Calculated properties

We ran r2SCAN+rVV10 on Pt2ZnAl (space group P4/mmm) and found that its bulk modulus is 212 GPa. We ran r2SCAN+D4 on 2H-LaBr₂ and found that its bulk modulus is 18 GPa. We ran r2SCAN meta-GGA on AgMn4Se8 (space group F-43m) and found that its bulk modulus is 49 GPa. When Ba₂NbAs₃ (space group Pnma) is calculated with r2SCAN+rVV10, the bulk modulus is 43 GPa. We ran r2SCAN+rVV10 on Nd₇B₈C₈TeSeS₃ (space group P1) and found that its bulk modulus is 127 GPa. When NaCaSn₃GeAs₄ (space group Pm) is calculated with r2SCAN+rVV10, the bulk modulus is 49 GPa. When MgZnGa2Al2Te2Se6 (space group P-3m1) is calculated with r2SCAN+rVV10, the bulk modulus is 35 GPa. When Ni3Ga3Sn (space group P-3m1) is calculated with r2SCAN meta-GGA, the bulk modulus is 82 GPa. We ran r2SCAN+rVV10 on KNaCa₃Co₈Ge₈ (space group I4mm) and found that its bulk modulus is 47 GPa. When Pd₂CuAg (space group R3̄m) is calculated with r2SCAN meta-GGA, the bulk modulus is 155 GPa. When RbSr₅Cr₈P₈ (space group Cm) is calculated with r2SCAN+rVV10, the bulk modulus is 30 GPa. We ran r2SCAN meta-GGA on TaMoN2 (space group P-6m2) and found that its bulk modulus is 360 GPa. We ran r2SCAN meta-GGA on Mn₂Co₃Ga (space group Cmmm) and found that its bulk modulus is 165 GPa. We ran r2SCAN meta-GGA on Ti2Ga5Ge (space group P42/nnm) and found that its bulk modulus is 113 GPa. When LaCuSb₂ (space group P4/nmm) is calculated with r2SCAN+rVV10, the bulk modulus is 73 GPa. When SbAsSeS₂ (space group Pnma) is calculated with r2SCAN+D4, the bulk modulus is 23 GPa.